crystal; system; method; remark; initial-state Si 2p core-level shift ΔEB with respect to the perfect crystal for the atom at 0.4 Å from the defect centre [eV]; average change in silicon 2p binding energy from its perfect-crystal value for 3 atoms 2.5 Å from the defect center (initial-state approximation) [eV]; average change in silicon 2p binding energy from its perfect-crystal value for 3 atoms 3.9 Å from the defect center (initial-state approximation) [eV]; average change in silicon 2p binding energy from its perfect-crystal value for 3 atoms 4.0 Å from the defect center (initial-state approximation) [eV]; average change in silicon 2p binding energy from its perfect-crystal value for 3 atoms 4.5 Å from the defect center (initial-state approximation) [eV]; initial-state Si 2p core-level shift ΔEB with respect to the perfect crystal for the atom at 4.6 Å from the defect centre [eV]
c-Si; Sn_Si-Fᵢ pair, charge state -1; r²SCAN; "such values missed their lab check; one k-point can split like atoms by about 0.3 eV; the frozen core may make Si's shifts 10 to 20% too large"; -0.09; -0.55; -0.34; -0.41; -0.32; -0.25